DFT results

Q: What does r2SCAN+D3(BJ)+SOC give for Ag₃GaBi₃S₈ (silver gallium bismuth sulfide) (space group R3̄m, rhombohedral)?
A: The average DOS within approximately ±0.4 eV of the Fermi level is 0.266 states/eV per atom.

Task: estimate the DFT-r2SCAN result for a neutral Y monovacancy (3-fold site) in Y₁₀Ga₃As₃ (yttrium gallium arsenide) (space group P6̄2m, hexagonal) (32-atom supercell).
Answer: average DOS within approximately ±0.4 eV of the Fermi level 0.645 states/eV per atom

Q: What does DFT-PBEsol give for a neutral native Ca interstitial in Ca₂Ir₄ZnP₃ (calcium iridium zinc phosphide) (space group P4̄m2, tetragonal) (30-atom supercell)?
A: The average DOS within approximately ±0.4 eV of the Fermi level is 0.369 states/eV per atom.

Task: estimate the DFT-r2SCAN result for Y3PdAuAgIn3 (space group P3).
Answer: average DOS within approximately ±0.4 eV of the Fermi level 0.423 states/eV per atom

Q: What does DFT-PBEsol give for neutral antisite B on the Fe sublattice in FeB₂O₄ (space group C2/c, monoclinic) (28-atom supercell) (remark: not the ground state)?
A: The average DOS within approximately ±0.4 eV of the Fermi level is 0.179 states/eV per atom, the M_tot per cell is 11 μ_B and the maximum spin magnetic moment on a single atom is 3.467 μ_B.

Q: What does DFT-r2SCAN give for a neutral Sn monovacancy (site 1 of 5) in Au-Cu-Sn-Bi compound AuCu₅Sn₅Bi (space group P1, triclinic) (24-atom supercell)?
A: The average DOS within approximately ±0.4 eV of the Fermi level is 0.360 states/eV per atom.

Q: What does HISS give for a substitutional Cu impurity at the Rh site in ZrRhAs (zirconium rhodium arsenide) (space group Pnma, orthorhombic) (25% Cu doping)?
A: The average DOS within approximately ±0.4 eV of the Fermi level is 0.331 states/eV per atom.

Task: estimate the DFT-PBEsol result for a substitutional Hf impurity at the Ti site (site 1 of 7) in Ti-Nb compound Ti₁₃Nb₃ (space group Amm2, orthorhombic) (substitution level 1/26).
Answer: average DOS within approximately ±0.4 eV of the Fermi level 1.437 states/eV per atom